{"formula": "Bi(0001) on YF3(111) (β-YF3 structure)", "xc": "r2SCAN+rVV10", "equilibrium interfacial distance d_0 [Å]": 2.38}
{"formula": "3C-Ag(110) on top of cubic Bi4Si3O12(110)", "xc": "r2SCAN+rVV10 with HSE06 band edges", "remark": "this method failed a lab check: a barrier's change between two metals on one substrate", "electron Schottky barrier [eV]": 1.92, "hole Schottky barrier [eV]": 2.91}
{"formula": "bilayer of PbBi2Te2S2", "xc": "r2SCAN+rVV10", "remark": "this method failed a lab check: work of separation", "separation energy per unit area [J/m2]": 0.295}
{"formula": "cubic Ca(100)/CuAu-I-type MnPt(001) junction", "xc": "r2SCAN+rVV10", "work of separation per unit area [J/m2]": 3.11, "shortest interatomic distance across the interface [Å]": 2.90, "Φ(film) − Φ(substrate) [eV]": -2.32}
{"formula": "MnNi7", "sg": "Fm-3m", "xc": "r²SCAN", "crystal density [g cm⁻³]": 8.92, "energy relative to competing phases [meV atom⁻¹]": 17, "E_coh [eV atom⁻¹]": 4.56, "electronic density of states at the Fermi level N(E_F) [per eV per atom]": 0.92}
{"formula": "cubic CuBr(110)/monoclinic Cu2GeSe3(010) junction", "xc": "r2SCAN+rVV10", "work of separation per unit area [J/m2]": 0.630, "shortest interatomic distance across the interface [Å]": 2.30, "interface dipole (ID) [eV]": -0.0712}
{"formula": "hexagonal Ba4Ta2O9(0001) covered by cubic InAs(110), fit 2", "xc": "r2SCAN+rVV10 with HSE06 band edges", "valence band offset of the film with respect to the substrate [eV]": 1.84, "conduction band offset of the film with respect to the substrate [eV]": -3.47}
{"formula": "tetragonal InGaAs2(100) [zincblende (110)] covered by monoclinic ZrS3(001)", "xc": "r2SCAN+rVV10 with HSE06 band edges", "valence band offset of the film with respect to the substrate [eV]": -1.67, "conduction band offset of the film with respect to the substrate [eV]": -0.263}
{"formula": "orthorhombic FeSe2(101)/cubic SrO(100) junction", "xc": "r2SCAN+rVV10", "work of separation per unit area [J/m2]": 0.446, "shortest interatomic distance across the interface [Å]": 3.33, "interface dipole (ID) [eV]": 0.887}
{"formula": "Fe5SiB2", "sg": "I4/mcm", "xc": "r²SCAN", "G-modulus [GPa]": 127, "elastic modulus (E) [GPa]": 316}
{"formula": "fcc Cu(111) on top of cubic ScN(100), fit 2", "xc": "r2SCAN+rVV10 with HSE06 band edges", "remark": "this method failed a lab check: a barrier's change between two metals on one substrate", "electron Schottky barrier [eV]": 0.0131, "hole Schottky barrier [eV]": 0.910}
{"formula": "cubic Ge(110) covered by tetragonal Sr2ZnN2(001), fit 2", "xc": "r2SCAN+rVV10 with HSE06 band edges", "valence band offset of the film with respect to the substrate [eV]": -0.459, "conduction band offset of the film with respect to the substrate [eV]": 0.491}